First-principles data

[PBE] ordered Hf0.5Ti0.5Si2 (#38): mean atomic volume = 15 Å3/atom
[PBEsol] ZrSiO4 (#166): density ρ = 5.417 g/cm3, nearest-neighbor distance averaged over all atoms = 1.952 angstrom, a-axis length = 3.537 angstrom, lattice constant c = 15.56 angstrom, ⟨d_NN⟩ (Si site, 8-fold coordination) = 2.020 angstrom; vs observed: ZrSiO4 (phase not stated): density = 4.6 g/cm³ (tetragonal)
[HSE06] BiSbSTe2, isolated sheet, strained +0.5% along both in-plane axes (remark: doubtful: the k-points may have missed a band edge, or a crossing of bands): VBM depth below vacuum = 5.6 eV
[PBEsol] Y2HgSe4 (#156), under 1.5 GPa pressure: mean atomic volume = 32 Å3/atom